Crystal  Symmetry  System  Functional  Remark  Result
C<sub>10</sub>H<sub>12</sub>N<sub>4</sub>O<sub>5</sub>Te  P1  -  DFT (LDA)  doubtful  CBM effective mass 3.27 mₑ
Cd<sub>4</sub>PbSe<sub>5</sub>  I-4  -  DFT-PBEsol  doubtful  hole effective mass (harmonic mean over directions) 0.890 mₑ
Zn<sub>12</sub>Fe  Im-3  -  DFT-r2SCAN  -  magnetic moment per atom 0.19 μ_B/atom
Co<sub>6</sub>ZrGe<sub>4</sub>Si<sub>2</sub>  P-6m2  +2% equibiaxial strain in (0001)  DFT-r2SCAN  -  density of states within about 0.4 eV of the Fermi energy 0.573 states/eV per atom; energy difference ΔE with respect to the unstrained lattice 10.35 meV per atom; average in-plane normal stress (+ tensile, − compressive) 6.511 GPa